{"compound": "rutile SnO2", "space_group": "P42/mnm", "system": "Ga on Sn's site next to Ga on Sn's site, charge -1, spin 1/2, about Cs symmetry, nucleus: Sn with 6 O at 2.06 to 2.09 Å, 4.76 Å from the atom with the most spin, mean of 2 alike", "method": "PBEsol on HSE06 geometries", "remark": "the isotropic part lacks core polarization", "a_iso(¹¹⁹Sn) [MHz]": 26.5, "A_dip(¹¹⁹Sn) (A∥ = A_iso + 2A_dip) [MHz]": -0.40}